Calculated properties

the aqueous cleavage of the Ga-P bond of Ga(OH)2(H2O)-PH2 (a cluster model of GaP) by HF, 3 further explicit waters, etchant at 1 mol/L, an alternative to the lowest path found, a path on which the metal first binds the new group by DLPNO-CCSD(T)/CBS//B3LYP-D4 plus ωB97M-V/SMD solvation (remark: this method missed its lab check; the metal has fewer neighbors than in many solids, so may react far more easily than its film; the metal may hold too few waters; ωB97M-V's barriers on metals are below measured ones) => activation free energy at 25 °C (largest rise from the reactants or any earlier minimum) 77.4 kJ mol⁻¹
HfF4 (100) surface, ligand transfer F* + TiCl4 → Cl* + TiFCl3, which hands Cl to a top Hf atom (originally bonded to 6 F; already with 1 Cl in place of as many F), 1.52 nm² surface cell by transition-state theory on rev-vdW-DF2//r²SCAN+rVV10 (remark: r2SCAN+rVV10 missed its lab check on barriers; a lower path may exist; the barrier may be largely the molecule's release from another site) => log10 of the reaction rate per free site (s⁻¹) from the gas at 1 Torr and 150 °C -6.1, log10 of the reaction rate per free site (s⁻¹) from the gas at 1 Torr and 250 °C -4.8, log10 of the reaction rate per free site (s⁻¹) from the gas at 1 Torr and 350 °C -3.9, log10 of the first-order rate constant in s⁻¹ for reaction of the adsorbed reactant at 150 °C 1.2, log10 of the first-order rate constant in s⁻¹ for reaction of the adsorbed reactant at 250 °C 3.5, log10 of the first-order rate constant in s⁻¹ for reaction of the adsorbed reactant at 350 °C 5.1
the aqueous cleavage of the Si-Ge bond of SiF3-Ge(GeH3)3 (a cluster model of SiGe) by HF2⁻, 3 further explicit waters, etchant at 1 mol/L, associative path by ωB97M-V/C-PCM//B3LYP-D4 (remark: this method missed its lab check; rough, as its top isn't a saddle; ωB97M-V's barriers for Ge and SiGe are far above those from measured etch rates) => activation free energy at 25 °C (largest rise from the reactants or any earlier minimum) 41.1 kJ mol⁻¹, base-10 logarithm of the per-bond Eyring rate in s⁻¹ at 25 °C and an etchant concentration of 1 mol L⁻¹ 5.6
the aqueous cleavage of the Zr-O bond of Zr(OH)3-OZr(OH)3 (a cluster model of ZrO2) by HF, 6 further explicit waters, etchant at 1 mol/L, a second alternative to the lowest path found, a path on which the metal first binds the new group by PBE0-D3(BJ)/SMD//B3LYP-D4 (remark: this method missed its lab check; the metal has fewer neighbors than in many solids, so may react far more easily than its film; the metal may hold too few waters; ωB97M-V's barriers on metals are below measured ones; forms with a further bridge, which can be much lower, were left out) => activation free energy at 25 °C (largest rise from the reactants or any earlier minimum) 46.1 kJ mol⁻¹
wurtzite-type GaN with gadolinium substituted on 33.3% of the cation sites, (0001) film, +2% biaxial strain, one Ga32Gd16N48 SQS, lowest-barrier unconstrained switching path found, 48 f.u. by DFT-r2SCAN (remark: not checked against measurements) => energy barrier to polarisation reversal, ΔEb 45.4 meV per formula unit
TiN(111)/o-Hf0.5Zr0.5O2/TiN(111) capacitor with 5.6 excess O atoms/nm², O atom (bonded to 1 Ti at 1.92 Å and 2 Zr at 2.00 to 2.06 Å; 2.5 Å from the defect's centre; 1.9 Å into the orthorhombic Hf0.5Zr0.5O2 from the electrode's outer plane that the polarization points away from) at interstitial N (1.4 Å outside the electrode's outer plane that the polarization points away from) in a stack by DFT-r2SCAN (remark: one small model of the interface; the oxide has a head-to-head domain wall; includes a wider rearrangement of the stack; atoms move off their sites) => Bader atomic charge QB(O) in the electronic ground state -1.26 e, change in the atom's electron count on creating its core hole, for bands within about 1 eV of the Fermi level -0.01
gaseous GaF3(py), name: trifluoro(pyridine)gallium by G0W0@ωB97X-D3(BJ)//ωB97X-D3(BJ) (remark: not checked against measurements) => binding energy of occupied level 2, counted from the highest, with levels of like energy grouped 12.1 eV, binding energy of occupied level 3, counted from the highest, with levels of like energy grouped 12.7 eV, binding energy of occupied level 4, counted from the highest, with levels of like energy grouped 13.4 eV, binding energy of occupied level 5, counted from the highest, with levels of like energy grouped 13.6 eV, binding energy of occupied level 6, counted from the highest, with levels of like energy grouped 14.0 eV, binding energy of occupied level 7, counted from the highest, with levels of like energy grouped 14.5 eV
reaction [CH3][N]1[Si]2[N]([CH3])[C]12[CH3]* → cyclo[C(CH3)(NCH3)N(CH3)Si]* on Co(0001) by optB88-vdW//rev-vdW-DF2 (remark: the same calculation in rev-vdW-DF2 missed its lab check; further bonds break past the saddle; the top lies below the separated reactants or products) => activation barrier relative to the adsorbed reactant 0.52 eV
amorphous In-Zn-O with In:Zn = 2:1, In atom (neighbours O at 2.05, 2.05, 2.12, 2.16 and 2.31 Å; nearest metal Zn at 2.89 Å; 2.26 Å from the defect) at an O vacancy (charge +2; the missing O was bonded to 3 In and 1 Zn; nearest metals In at 2.3 Å, Zn at 2.4 Å, In at 2.7 Å, In at 2.8 Å and In at 3.0 Å) by LAK on r²SCAN geometries (remark: such values missed their lab check, which had only other elements; a learned potential made the glass; includes a lasting rearrangement of the glass) => C_Q (e²qQ/h) of ¹¹⁵In -249 MHz, electric field gradient asymmetry parameter 0.51
(0001) surface of α-Al2O3, hydroxylated with 15.3 bridging OH per nm², reaction O-H* + GeMe4 → O-GeMe3* + CH4 (first ligand exchange), 1.37 nm² supercell by r²SCAN+rVV10 => energy of the slab's highest occupied state with respect to vacuum after reaction and desorption of any gaseous byproduct -4.36 eV, slab LUMO energy relative to vacuum after the reaction step (any gaseous product removed) -0.56 eV, change in outward dipole moment per cell from the pre-reaction to the post-reaction surface (any gaseous product removed) 0.12 e Å
5 Rh atoms clustered on an α-cristobalite SiO2(101) surface having 4.9 single surface hydroxyls (one OH per Si) per nm², lowest-energy isomer identified, without surface reaction by r²SCAN+rVV10 (remark: this method missed its lab check; may include a change of the surface itself; the intact adatom is only metastable; rests on an intact structure that is metastable against reacting with the surface) => cluster binding energy per atom vs. separated adatoms on the surface (positive = bound) 1.69 eV, detachment energy of one atom to an isolated adatom 2.39 eV
Si on Ga's site with added H near the interface of Si3N4 on the polar faces of GaN, 5.9 Å inside GaN from interface 1, Si3N4/GaN on the (0001) Ga face by DFT-r2SCAN (remark: one site in one model; the passivant doesn't stay bonded at the defect; not checked against measurements) => passivation reaction energy relative to H2 molecules, with the Fermi level at GaN midgap (negative if exothermic) 1.25 eV
BN (space group F-43m), recoiling N atom, struck atom bonded to 4 B, 35.7 eV transferred, single event, 184 atoms per cell, 0 K, initial momentum along [-0.2 -1 -0.57], 29° off the direction to a bonded atom, B lying 1.4 Å downrange at a lateral offset of 0.8 Å by r²SCAN molecular dynamics => excess potential energy over the defect-free crystal at t = 26.31 fs 29.43 eV, excess potential energy over the defect-free crystal at t = 39.61 fs 25.48 eV, excess potential energy over the defect-free crystal at t = 59.68 fs 23.67 eV, excess potential energy over the defect-free crystal at t = 88.36 fs 22.73 eV, excess potential energy over the defect-free crystal at t = 130.5 fs 22.30 eV
non-crystalline In–Ga–Zn oxide with [In]:[Ga]:[Zn] = 2:3:1, O atom (bonded to 3 In and 1 Zn; 3.37 Å from the defect) at an O vacancy holding two H (charge 0; as two H on metals; the missing O was bonded to 1 In and 2 Ga; nearest metals In at 1.9 Å, Ga at 2.0 Å, Ga at 2.5 Å, Ga at 3.2 Å and Ga at 3.6 Å) by LAK on r²SCAN geometries (remark: such values missed their lab check; a learned potential made the glass; includes a lasting rearrangement of the glass) => ¹⁷O C_Q 2.61 MHz
thermal ALD of TiSi on Si-terminated TiSi(210) (axes b < c < a) from TiCpCl3, then SiH2Cl2, doses: 10 Pa for 2 s then 100 Pa for 10 s, with 5 s purges by a mean-field microkinetic model on optB88-vdW//rev-vdW-DF2 (worse than guessing on published processes) (remark: this model missed its lab check; the model has no sink for the precursor's carbon, so any that stays limits growth; some by-products' volatility is assumed; no growth of TiSi, with solid SiC favoured; that may be false, as this functional puts deposition too far uphill) => net growth per cycle (GPC) of Si at 100 °C 0.00 atoms/nm², net growth per cycle (GPC) of Ti at 100 °C 0.00 atoms/nm², net growth per cycle (GPC) of Si at 200 °C 0.00 atoms/nm², net growth per cycle (GPC) of Ti at 200 °C 0.00 atoms/nm², net growth per cycle (GPC) of Si at 300 °C 0.00 atoms/nm², net growth per cycle (GPC) of Ti at 300 °C 0.00 atoms/nm²
amorphous Ga-Zn-O with Ga:Zn = 1:1, O atom (bonded to 3 Ga; 2.97 Å from the defect) at an O vacancy holding one H (charge +1; as H on metal; the missing O was bonded to 1 Ga and 2 Zn; nearest metals Zn at 1.6 Å, Zn at 1.9 Å, Ga at 2.8 Å, Ga at 3.2 Å and Ga at 3.4 Å) by DFT-r2SCAN (remark: not checked against measurements; a learned potential made the glass; includes a lasting rearrangement of the glass; without the cell's charged background, about 0.2 eV higher per unit of positive charge; with the core hole its sign may differ) => initial-state O 1s core-level shift (CLS) from the mean O binding energy in the defect-free film 0.76 eV, O 1s BE shift (initial state only, same atom, defective minus pristine) -0.03 eV